Computed values

When the gas-phase reaction between Pt(CH3)2(CO)2 and SiF2 yielding the insertion product Pt(SiF2CH3)(CH3)(CO)2 is calculated with ωB97X-D3(BJ), the Δ‡S at 298 K and 1 bar (singlet PES, referenced to separated reactants) is -184.4 J/(mol K) and the zero-point energy correction to the activation enthalpy from separated reactants (singlet pathway) is 5.6 kJ mol⁻¹.

When Pd in place of one Ir atom 4.6 Å below the stepped Ir(211) surface is calculated with r2SCAN+rVV10 on rescaled rev-vdW-DF2 geometries (remark: the same calculation in rev-vdW-DF2 missed its lab check on pure metals), the Pd-for-Ir substitution energy vs. solid palladium and iridium is 0.46 eV.

We ran PBEsol on HSE06 geometries on a nearest-neighbor Sn(Ga)–H(i) pair in wurtzite GaN (space group #186) (charge +1, spin 1/2, about Cs symmetry, nucleus: Ga with 4 N at 1.93 to 1.96 Å, 3.23 Å from the atom with the most spin, mean of 2 alike) (remark: this charge is never the stable one) and found that its ⁶⁹Ga nuclear quadrupole coupling eQV_zz/h is -7.24 MHz and its Voronoi atomic spin population ρ is 0.002 electrons.

We ran r2SCAN meta-GGA on an O atom (bonded to 3 In; 3.01 Å from the defect) at an O vacancy holding one H (charge -1; as H on metal; the missing O was bonded to 3 In; nearest metals In at 1.7 Å, In at 1.9 Å, In at 2.2 Å, In at 3.3 Å and In at 3.7 Å) in amorphous In2O3 (a-In2O3) (remark: not checked against measurements; a learned potential made the glass; the structure isn't a minimum in HSE06; it may ionize in a larger cell; metals trap two of the electrons, and in HSE06 such forms are almost never as stable as charge +1; without the cell's charged background, about 0.2 eV higher per unit of positive charge; with the core hole its sign may differ) and found that its O 1s binding energy shift in the initial-state approximation, relative to the O mean in the pristine film is -0.34 eV and its change in the atom's initial-state O 1s binding energy on introducing the defect is -0.10 eV.